compound  symmetry  case  observed  method  remark  result
Ag4SiGeS6  Cm  -  -  SevenNet-l3i5 (machine-learned potential)  -  formation enthalpy -0.28 eV atom⁻¹
Al6N3PAs2  P31m, #157  -  -  PBEsol  without LO-TO splitting  maximum zone-center phonon frequency (no LO-TO splitting) 644 1/cm
3R-LaCuO2  -  uniaxial [11-20] strain of +1%  -  HSE06  -  strain averaged over the two transverse directions -0.274 %
Mg2Zn3S2Te3  Imm2  -  -  evGW0@r2SCAN  -  computed bandgap energy 2.46 eV
MgCd3STe3  Amm2, #38  -  -  r2SCAN  -  D_calc 5.008 g cm⁻³; mean NN distance 2.673 Å; cell length a 4.505 Å; unit cell dimension b 9.007 Å; c 12.69 Å; average distance from the Cd site to its 4 nearest neighbors 2.762 Å
RaO2  C2/m, #12  -  -  r2SCAN  -  average O-site bond length (first coordination sphere) 1.486 Å
Mg2ZnS2Se  Cmc21  -  -  HSE12  -  hole effective mass (harmonic mean over directions) 0.632 m_0; Voigt–Reuss–Hill shear modulus 22.99 GPa; E_VRH 61.31 GPa; Voigt-Reuss-Hill Poisson ratio ν_VRH 0.333; polycrystalline P-wave velocity 5.430 km/s; transverse sound velocity vt of the polycrystalline aggregate 2.715 km/s
ZnCd2HgS3Se  Pm  -  -  HSE06  -  average volume per atom 25.0 Å3/atom
Ga2S2Se  Cc  -  -  LDA  -  average volume per atom 21.8 Å3/atom
TaNb  Cmme, #67  -  -  HSE06  -  electronic density of states near the Fermi level (within about 0.2 eV) 1.150 states/eV per atom; mean Fermi velocity ⟨vF⟩ 4.848 10⁵ m/s
Ni3Zn3Si  R-3m, #166  -  -  PBEsol  -  lowest zone-center optical phonon frequency (negative if imaginary) 72.13 1/cm; phonon contribution to the basal-plane electrical resistivity at room temperature 20.36 μΩ cm; phonon resistivity ρph parallel to c at room temperature 17.04 μΩ cm; e-ph coupling constant 0.431; electron MFP at room temperature 5.532 nm
PtSe2I6  P-1, #2  fixed PtSe2Br6 cell  -  r2SCANh  -  computed lowest direct band-gap energy E_dir 1.317 eV
VHfNbC3  P-3m1, #164  -  -  PBEsol  -  computed bandgap energy 0.00 eV
Pb5Se4Te  R-3m, #166  -  -  HSE06  -  computed bandgap energy 0.85 eV
Cs2MgC2O6  R-3m, #166  -  -  vdW-DF3-opt2  -  computed lowest direct band-gap energy E_dir 4.122 eV
gamma′-Ni3Al  Pm-3m, #221  (001) biaxial strain, ε = +0.8%  unstrained Ni3Al (L12, Pm-3m): saturation moment per atom = 0.0575 μB  HSE06  -  magnetic moment per atom 0.30 μ_B/atom
Hg2ZnSe3  P3m1, #156  under 4 GPa  -  PBEsol  -  cell length a 4.110 Å; c 10.23 Å; D_calc 7.805 g cm⁻³; mean NN distance 2.491 Å; smallest first-neighbour distance of mercury 2.563 Å; maximum first-shell bond length around mercury 2.589 Å
Ti3Ir  Cmcm, #63  -  -  LDA  -  formation enthalpy -0.59 eV atom⁻¹
LuSc2InGaN5  Imm2, #44  -  -  SevenNet-0+D3(BJ) (machine-learned potential)  -  Voigt–Reuss–Hill shear modulus 96.11 GPa; E_VRH 246.8 GPa; ω_max(Γ) of the simulation cell 590.4 1/cm; Voigt-Reuss-Hill Poisson ratio ν_VRH 0.284; polycrystalline P-wave velocity 6.540 km/s; transverse sound velocity vt of the polycrystalline aggregate 3.591 km/s
NiCu3  Pmmm, #47  -  -  AM05  -  formation enthalpy 0.02 eV atom⁻¹
MgCdHg2S4  Cm, #8  -  -  HISS  -  average volume per atom 24.6 Å3/atom
Cd5S2Se2Te  R3m, #160  -  -  PBEsol  -  formation enthalpy -0.45 eV atom⁻¹
Cr2Co  Fd-3m  -  -  PET-OMat-S (machine-learned potential)  without LO-TO splitting  maximum zone-center phonon frequency (no LO-TO splitting) 369 1/cm
TaNb5As2P4  Imm2, #44  (001) biaxial strain, ε = -2%  -  HSE06  -  computed bandgap energy 0.00 eV